Simulation summary

LAK + Boltzmann transport with a constant relaxation time predicts that eta-AuSn4 (space group Ccce) (r2SCAN structure, axes c < a < b) (remark: the same calculation in r2SCAN missed its lab check on Hall coefficients for a constant mean free path) has an ordinary low-field Hall coefficient RH for B ∥ a at 295 K (negative for electrons) of 1.33 ×10⁻¹⁰ m³/C, an ordinary RH (B ∥ b, B → 0, 295 K) of -3.12 ×10⁻¹⁰ m³/C, a low-field ordinary RH (295 K, H ∥ c) of -0.157 ×10⁻¹⁰ m³/C and a direction-averaged ordinary low-field Hall coefficient RH at 295 K (negative for electrons) of -0.649 ×10⁻¹⁰ m³/C.
HSE06 + Boltzmann transport with a constant relaxation time gives SrRh2Ge2 (space group I4/mmm) (r2SCAN structure) (remark: the same calculation in r2SCAN missed its lab check on Hall coefficients for a constant mean free path; the mean Hall coefficient's sign depends on the scattering that is assumed) an ordinary low-field Hall coefficient RH for B ∥ a at 295 K (negative for electrons) of 5.11 ×10⁻¹⁰ m³/C, a low-field ordinary RH (295 K, H ∥ c) of -1.44 ×10⁻¹⁰ m³/C and a direction-averaged ordinary low-field Hall coefficient RH at 295 K (negative for electrons) of 2.92 ×10⁻¹⁰ m³/C.